Compound & Symmetry & Case & Theory & Computed direct band gap [eV] \\
\hline
Cs$_{2}$SiCl$_{2}$F$_{4}$ & I4/mmm & +1% biaxial strain in the (110) plane, other dimensions held & DFT-LDA & 5.081 \\